r²SCAN run on InGaZnO4 in a low-density amorphous state at 5.53 g/cm³, O atom (bonded to 2 In and 1 Ga; to 3 In and 1 Ga without the defect; 3.69 Å from the defect) at an O vacancy (charge 0; the missing O was bonded to 2 In and 1 Zn; nearest metals In at 1.6 Å, In at 1.9 Å, Zn at 3.4 Å, Zn at 3.4 Å and Zn at 3.5 Å) (remark: such values missed their lab check; a learned potential made the glass) finished: quadrupole coupling C_Q of ¹⁷O = 4.16 MHz, field-gradient asymmetry η = 0.74